DFT results

1. hydroxylated monoclinic HfO2(001), with 7.6 bridging OH per nm², etch step *Hf + *OH + HF(g) → *Hf-F + H2O(g) (HF turning OH into H2O), 1.06 nm² cell: RPBE//r²SCAN+rVV10 (remark: not checked against measurements; the barrier may be largely the molecule's release from another site) E(TS) − E(adsorbed state) 0.31 eV, transition-state energy relative to the separated reactants 0.07 eV, E_TS − E_products(ads) 0.44 eV
2. adsorbed SiH₂I₂ on Co/Si-terminated CoSi₂(110): optB88-vdW//rev-vdW-DF2 (remark: the same calculation in rev-vdW-DF2 missed its lab check) E_ad (negative = bound) -1.03 eV, energy of formation from HI(g), SiH₄(g) and H₂(g) -2.39 eV
3. Si(100)(2×1) with 0.5 ML OH and 0.5 ML H paired on each dimer, with OH confined to one side of the row, B atom (bonded to 3 H, and to O of the surface) of intact adsorbed BH3, at a coverage of 0.85/nm²: r²SCAN ΔSCF on r²SCAN+rVV10 geometries (remark: its lab check passed, but had no case like this) boron 1s ionisation energy referred to the adsorbate-free surface's vacuum level after calibration against a single measured line 193.47 eV
4. gas-phase dissociative electron attachment e⁻ + HiPr-fmd → CH3CHNCHNHCH(CH3)2⁻ + CH3, parent molecule: N,N'-diisopropylformamidine: PBE0-D3(BJ)//ωB97X-D3(BJ) (remark: not checked against measurements) thermodynamic threshold energy at 0 K 3.19 eV
5. HfO2 on GaAs(110), Hf atom (bonded to 5 O at 1.89 to 2.23 Å; 1.4 Å into the amorphous HfO2 from the interface) in a stack: HSE06 ΔSCF (remark: atoms' shifts narrowly missed their lab check; one small model of the interface; the frozen core made Hf's shifts 21% too large in test molecules) ΔE_B(Hf 4f) referenced to the average line position inside the a-HfO₂ layer -0.85 eV
6. complex formed between Mo(CO)₅ and Si(OH)(OSiH₃)₃ prior to their gas-phase reaction to MoH(OSi(OSiH₃)₃)(CO)₅, singlet; second reactant: a molecular model of a lone silanol; surface modeled: silica: r²SCAN-D4//ωB97X-D3(BJ) (remark: not checked against measurements) enthalpy at 298 K with respect to the infinitely separated reactants -91.7 kJ mol⁻¹
7. NH₂ on the (101̄5) surface of ruthenium precovered with 8.9 oxygen atoms per nm², periodic surface cell of 1.35 square nanometres: rev-vdW-DF2 (remark: the layer rearranges into a higher form than its reference, and a lower one may exist; the search may have missed a lower arrangement of the layer) shortest N-Ru distance (adsorbate N, surface Ru) 2.08 Å, length of the longest N-H bond within the adsorbed species 1.03 Å
8. Pt_S defect in a free-standing 2H-MoS₂ monolayer: HSE06 hybrid DFT (remark: a hybrid suits the metal reservoir poorly; a lower bound, as the guest's own compounds aren't counted; not checked against measurements) E_form of the neutral defect, Mo-rich, Pt reference: fcc bulk 1.44 eV, E_form of the neutral defect, S-rich, Pt reference: fcc bulk 2.90 eV
9. SiO₂ on Si₀.₇₅Ge₀.₂₅(001) strained to the silicon lattice, Si dangling bond (backed by two Si and one Ge, a centre of the Pb family) near the interface, 0.9 Å into the Si0.75Ge0.25 from interface 1, total charge 0, reaction: Si• + HF → Si-F + H: HISS (remark: one path at one site in one model; the released atom ends up bonded, not free; not checked against measurements) initial-state energy relative to the isolated neutral dangling bond and gas-phase HF -0.24 eV, apparent activation energy relative to the separated neutral dangling bond and gas-phase HF 1.43 eV, ΔE_rxn (separated reactants → separated products) 0.21 eV
10. gallium(III) phosphide, Cᵢ center: r2SCAN meta-GGA (remark: the spin is unsure; a lower state may be missing) no. of unpaired electrons for defect charge +1 1, no. of unpaired electrons for defect charge -1 1, no. of unpaired electrons for defect charge -2 0.0, μ_C in the PAW sphere at defect charge state q = +1 0.36 Bohr magnetons, μ_C in the PAW sphere at defect charge state q = -1 0.37 Bohr magnetons
11. HfZrO4 (space group Pc), Ga on Hf's site, polar orthorhombic phase, Hf and Zr in alternate (001) planes, charge +1, spin 1, about C1 symmetry, nucleus: O with 1 Hf at 2.05 Å and 2 Zr at 2.05 to 2.17 Å, 2.77 Å from the atom with the most spin: DD-PBE0 on HSE06 geometries (remark: a lower, rearranged state exists) ¹⁷O A_iso -4.12 MHz, ¹⁷O anisotropic HFCC A_aniso (A∥ = A_iso + 2A_aniso) -3.33 MHz, ¹⁷O quadrupole coupling constant -1.51 MHz, atomic spin population (Voronoi partitioning) 0.037 electrons
12. Dy-doped wurtzite AlN with Dy on 4.17% of cation sites, 0 GPa, one Al₄₆Dy₂N₄₈ quasirandom supercell, spatially uniform +P to −P switching through P6_3/mmc: DFT-LDA (remark: not checked against measurements) energy barrier to polarisation reversal, ΔE_b 191.8 meV per formula unit, ΔE(reversed − initial), same dopant site occupancy 0.0 meV per formula unit, c-axis spontaneous polarization, half the polarization change on switching 132.7 μC cm⁻²